{"compound": "amorphous InGaZnO4 of low density (4.75 g/cm³)", "system": "O atom (neighbours Ga at 1.83 Å (which has 4 O), Zn at 1.94 Å (4 O), In at 2.08 Å (4 O)), defect-free, quenched sample 4, 1 eV broadening, energy scale calibrated to ZnO's measured peak", "method": "r2SCAN with half a core hole", "remark": "not checked against measurements; a learned potential made the glass", "O K-edge XAS peak cross-section (1st of 3 peaks) [Mb]": 1.18, "σ_peak (O K-edge, 2nd of 3 peaks) [Mb]": 0.96, "maximum cross-section of the 3rd of 3 peaks in the O K-edge absorption spectrum [Mb]": 0.49}